Calculations on BaHAt (P4/nmm) with PET-MAD-S 1.6 (machine-learned potential) yield an elastic stiffness c44 of 14.69 GPa, a Poisson's ratio (Voigt–Reuss–Hill average) of 0.244, a longitudinal sound velocity vl (polycrystalline) of 2.435 km/s, a transverse wave speed cT in a polycrystalline solid of 1.416 km/s and a Debye temperature from elastic constants of 147.9 K.
Calculations on tetragonal B2 Co2 Hf1 (I4/mmm, no. 139) with SevenNet-0 (machine-learned potential) yield an elastic stiffness c44 of 84.23 GPa, a Poisson's ratio (Voigt–Reuss–Hill average) of 0.367, a longitudinal sound velocity vl (polycrystalline) of 5.999 km/s, a transverse wave speed cT in a polycrystalline solid of 2.753 km/s and a Debye temperature from elastic constants of 425.9 K.
Calculations on Mg4VN4 (P-43m) with GGA-PBEsol yield an elastic stiffness c44 of 73.57 GPa, a largest on-site spin moment of 0.972 Bohr magnetons and a Poisson's ratio (Voigt–Reuss–Hill average) of 0.254.
Calculations on tetragonal ordered Sr0.5Ca0.5S2 (P4/nbm, no. 125) with SevenNet-l3i5 (machine-learned potential) yield an elastic stiffness c44 of 22.71 GPa, a Poisson's ratio (Voigt–Reuss–Hill average) of 0.271, a longitudinal sound velocity vl (polycrystalline) of 4.981 km/s, a transverse wave speed cT in a polycrystalline solid of 2.792 km/s and a Debye temperature from elastic constants of 327.3 K.
With MEAM (force field), we obtain for tetragonal Co4 Fe4 Ni5 (I4/m, no. 87) an elastic stiffness c44 of 97.62 GPa, a Poisson's ratio (Voigt–Reuss–Hill average) of 0.321, a longitudinal sound velocity vl (polycrystalline) of 5.895 km/s, a transverse wave speed cT in a polycrystalline solid of 3.025 km/s and a Debye temperature from elastic constants of 449.3 K.
With MACE-MPA-0 (machine-learned potential), we obtain for rhombohedral Al2 Cr2 V3 (R-3m, no. 166) an elastic stiffness c44 of 65.05 GPa, a Poisson's ratio (Voigt–Reuss–Hill average) of 0.296, a longitudinal sound velocity vl (polycrystalline) of 6.649 km/s, a transverse wave speed cT in a polycrystalline solid of 3.577 km/s and a Debye temperature from elastic constants of 499.6 K.
Calculations on WCo3Al2 (P4/mmm) with PET-OMat-S (machine-learned potential) yield an elastic stiffness c44 of 159.2 GPa, a Poisson's ratio (Voigt–Reuss–Hill average) of 0.252, a longitudinal sound velocity vl (polycrystalline) of 6.194 km/s, a transverse wave speed cT in a polycrystalline solid of 3.567 km/s and a Debye temperature from elastic constants of 513.9 K.
Measurements on Sn0.8Ge0.2Te (alloy, NaCl type, Fm-3m) find a Debye temperature of 130 K (powder, effective value for Sn atoms, cubic phase, p-type, Mössbauer recoilless fraction). Calculations on rhombohedral ordered Sn0.8Ge0.2Te (R-3m, no. 166) with PET-MAD-S 1.6 (machine-learned potential) yield an elastic stiffness c44 of 37.89 GPa, a Poisson's ratio (Voigt–Reuss–Hill average) of 0.254, a longitudinal sound velocity vl (polycrystalline) of 3.323 km/s, a transverse wave speed cT in a polycrystalline solid of 1.909 km/s and a Debye temperature from elastic constants of 200.2 K.
Calculations on tetragonal O1 Pd1 Sc3 (I4/mcm, no. 140) with SevenNet-l3i5 (machine-learned potential) yield an elastic stiffness c44 of 28.55 GPa, a Poisson's ratio (Voigt–Reuss–Hill average) of 0.347, a longitudinal sound velocity vl (polycrystalline) of 5.067 km/s, a transverse wave speed cT in a polycrystalline solid of 2.453 km/s and a Debye temperature from elastic constants of 321.2 K.
Calculations on rhombohedral Co3 Ni1 Pt3 (R3m, no. 160) with EAM (force field) yield an elastic stiffness c44 of 59.75 GPa, a Poisson's ratio (Voigt–Reuss–Hill average) of 0.362, a longitudinal sound velocity vl (polycrystalline) of 4.379 km/s, a transverse wave speed cT in a polycrystalline solid of 2.034 km/s and a Debye temperature from elastic constants of 291.5 K.
With GGA-PBEsol, we obtain for half-Heusler ZrPdGe an elastic stiffness c44 of 74.81 GPa, a Poisson's ratio (Voigt–Reuss–Hill average) of 0.320, a longitudinal sound velocity vl (polycrystalline) of 5.301 km/s, a transverse wave speed cT in a polycrystalline solid of 2.728 km/s and a Debye temperature from elastic constants of 341.8 K.
Calculations on rhombohedral Ag2 Ga1 Sc4 Zn1 (R-3m, no. 166) with MACE-MPA-0 (machine-learned potential) yield an elastic stiffness c44 of 28.39 GPa, a Poisson's ratio (Voigt–Reuss–Hill average) of 0.291, a longitudinal sound velocity vl (polycrystalline) of 4.483 km/s, a transverse wave speed cT in a polycrystalline solid of 2.434 km/s and a Debye temperature from elastic constants of 299.5 K.
With MACE-MPA-0 (machine-learned potential), we obtain for rhombohedral Ba2 Co1 La2 O12 Te2 (R-3, no. 148) an elastic stiffness c44 of 28.50 GPa, a Poisson's ratio (Voigt–Reuss–Hill average) of 0.306, a longitudinal sound velocity vl (polycrystalline) of 4.555 km/s, a transverse wave speed cT in a polycrystalline solid of 2.407 km/s and a Debye temperature from elastic constants of 330.7 K.
With PET-MAD-S 1.6 (machine-learned potential), we obtain for tetragonal Pb1 Se2 Sr1 (P4/mmm, no. 123) an elastic stiffness c44 of 18.20 GPa, a Poisson's ratio (Voigt–Reuss–Hill average) of 0.258, a longitudinal sound velocity vl (polycrystalline) of 3.689 km/s, a transverse wave speed cT in a polycrystalline solid of 2.106 km/s and a Debye temperature from elastic constants of 223.9 K.
With MACE-MPA-0 (machine-learned potential), we obtain for hexagonal C2 Ga1 Ge1 Sc4 (P-6m2, no. 187) an elastic stiffness c44 of 60.58 GPa, a Poisson's ratio (Voigt–Reuss–Hill average) of 0.218, a longitudinal sound velocity vl (polycrystalline) of 6.184 km/s, a transverse wave speed cT in a polycrystalline solid of 3.715 km/s and a Debye temperature from elastic constants of 476.9 K.
Calculations on Y3ScIr4 (P4/mmm) with PET-OMat-S (machine-learned potential) yield an elastic stiffness c44 of 58.11 GPa, a Poisson's ratio (Voigt–Reuss–Hill average) of 0.338, a longitudinal sound velocity vl (polycrystalline) of 4.168 km/s, a transverse wave speed cT in a polycrystalline solid of 2.060 km/s and a Debye temperature from elastic constants of 256.6 K.
With PET-OMat-S (machine-learned potential), we obtain for tetragonal As4 Co3 Cu1 La2 (P-4m2, no. 115) an elastic stiffness c44 of 69.25 GPa and a Poisson's ratio (Voigt–Reuss–Hill average) of 0.285.
Calculations on tetragonal Ga2 Hf2 W1 (P4/mbm, no. 127) with SevenNet-l3i5 (machine-learned potential) yield an elastic stiffness c44 of 54.69 GPa, a Poisson's ratio (Voigt–Reuss–Hill average) of 0.365, a longitudinal sound velocity vl (polycrystalline) of 4.256 km/s, a transverse wave speed cT in a polycrystalline solid of 1.959 km/s and a Debye temperature from elastic constants of 251.1 K.
Calculations on Fe7Co5Ni2 (P4/mmm) with EAM (force field) yield an elastic stiffness c44 of 121.2 GPa and a Poisson's ratio (Voigt–Reuss–Hill average) of 0.340.
Calculations on hexagonal Au3 Ca3 P1 Sb2 (P-62m, no. 189) with PET-OMat-S (machine-learned potential) yield an elastic stiffness c44 of 17.79 GPa, a maximum zone-centre vibrational frequency of the computational cell of 243.5 1/cm, a Poisson's ratio (Voigt–Reuss–Hill average) of 0.341, a longitudinal sound velocity vl (polycrystalline) of 3.390 km/s, a transverse wave speed cT in a polycrystalline solid of 1.667 km/s and a Debye temperature from elastic constants of 194.9 K.
With PET-OMAD-S (machine-learned potential), we obtain for trigonal O8 Si1 Sr1 V2 (P-3, no. 147) (remark: doubtful: the cell is unstable against strain in DFT) an elastic stiffness c44 of 31.12 GPa, a Poisson's ratio (Voigt–Reuss–Hill average) of 0.302, a longitudinal sound velocity vl (polycrystalline) of 6.145 km/s, a transverse wave speed cT in a polycrystalline solid of 3.275 km/s and a Debye temperature from elastic constants of 460.3 K.
Calculations on tetragonal Al5 Mn2 Sc1 (I4/mmm, no. 139) with PET-OMat-S (machine-learned potential) yield an elastic stiffness c44 of 87.00 GPa, a Poisson's ratio (Voigt–Reuss–Hill average) of 0.205, a longitudinal sound velocity vl (polycrystalline) of 7.182 km/s, a transverse wave speed cT in a polycrystalline solid of 4.373 km/s and a Debye temperature from elastic constants of 579.5 K.
With SevenNet-0 (machine-learned potential), we obtain for rhombohedral Cs2 K2 Sb2 Zn1 (R-3m, no. 166) an elastic stiffness c44 of 4.60 GPa, a Poisson's ratio (Voigt–Reuss–Hill average) of 0.229, a longitudinal sound velocity vl (polycrystalline) of 2.053 km/s, a transverse wave speed cT in a polycrystalline solid of 1.218 km/s and a Debye temperature from elastic constants of 108.8 K.
With SevenNet-0 (machine-learned potential), we obtain for rhombohedral chromium gallium carbide (R-3m, no. 166) an elastic stiffness c44 of 40.01 GPa, a Poisson's ratio (Voigt–Reuss–Hill average) of 0.374, a longitudinal sound velocity vl (polycrystalline) of 5.408 km/s, a transverse wave speed cT in a polycrystalline solid of 2.428 km/s and a Debye temperature from elastic constants of 364.4 K.
Calculations on hexagonal Ag1 In3 Pt2 Y3 (P-62m, no. 189) with MACE-MPA-0 (machine-learned potential) yield an elastic stiffness c44 of 54.43 GPa, a Poisson's ratio (Voigt–Reuss–Hill average) of 0.313, a longitudinal sound velocity vl (polycrystalline) of 3.901 km/s, a transverse wave speed cT in a polycrystalline solid of 2.036 km/s and a Debye temperature from elastic constants of 239.9 K.
With SevenNet-0 (machine-learned potential), we obtain for Li2BaSrP2 (C2/m) an elastic stiffness c44 of 19.98 GPa, a Poisson's ratio (Voigt–Reuss–Hill average) of 0.298, a longitudinal sound velocity vl (polycrystalline) of 4.676 km/s, a transverse wave speed cT in a polycrystalline solid of 2.507 km/s and a Debye temperature from elastic constants of 289.2 K.
Calculations on TaPO5 (P4/nmm) with r2SCAN meta-GGA yield an elastic stiffness c44 of 53.36 GPa, a Poisson's ratio (Voigt–Reuss–Hill average) of 0.282, a longitudinal sound velocity vl (polycrystalline) of 6.568 km/s, a transverse wave speed cT in a polycrystalline solid of 3.618 km/s and a Debye temperature from elastic constants of 526.2 K.
With GGA-PBEsol, we obtain for cubic Al2 Co1 Cu1 (Fm-3m, no. 225) an elastic stiffness c44 of 120.3 GPa, a Poisson's ratio (Voigt–Reuss–Hill average) of 0.310, a longitudinal sound velocity vl (polycrystalline) of 6.472 km/s, a transverse wave speed cT in a polycrystalline solid of 3.394 km/s and a Debye temperature from elastic constants of 493.1 K.
Calculations on tetragonal Al1 Ba1 F1 Si1 (P4/nmm, no. 129) with GGA-PBEsol yield an elastic stiffness c44 of 38.09 GPa, a Poisson's ratio (Voigt–Reuss–Hill average) of 0.275, a longitudinal sound velocity vl (polycrystalline) of 4.708 km/s, a transverse wave speed cT in a polycrystalline solid of 2.623 km/s and a Debye temperature from elastic constants of 314.6 K.
Calculations on tetragonal Cu1 Ga2 P1 S2 (I-4m2, no. 119) with GGA-PBEsol yield an elastic stiffness c44 of 54.23 GPa, a Poisson's ratio (Voigt–Reuss–Hill average) of 0.293, a longitudinal sound velocity vl (polycrystalline) of 5.696 km/s, a transverse wave speed cT in a polycrystalline solid of 3.083 km/s and a Debye temperature from elastic constants of 384.5 K.
With MACE-MPA-0 (machine-learned potential), we obtain for AlGeO3 (P-31m) an elastic stiffness c44 of 47.47 GPa, a Poisson's ratio (Voigt–Reuss–Hill average) of 0.289, a longitudinal sound velocity vl (polycrystalline) of 7.637 km/s, a transverse wave speed cT in a polycrystalline solid of 4.162 km/s and a Debye temperature from elastic constants of 600.8 K.
Calculations on tetragonal Hg2 S1 Te2 Zn1 (I-4m2, no. 119) with GGA-PBEsol yield an elastic stiffness c44 of 22.40 GPa, a Poisson's ratio (Voigt–Reuss–Hill average) of 0.348, a longitudinal sound velocity vl (polycrystalline) of 3.169 km/s, a transverse wave speed cT in a polycrystalline solid of 1.529 km/s and a Debye temperature from elastic constants of 166.4 K.